Task: estimate the RPBE on r2SCAN geometries result for Ru impurity in palladium silicide Pd₂Si (space group #189) (Δμi ≤ 0 and vacancy E_f ≥ 0 as the only bounds on the rich limits, no limits from other compounds) (remark: the same calculation in r2SCAN missed its lab check).
Answer: Pd-rich equilibrium activation enthalpy of diffusion via V_Pd, with its most stable site as the zero of energy 2.69 eV and Si-rich equilibrium activation enthalpy of diffusion via V_Pd, with its most stable site as the zero of energy 1.70 eV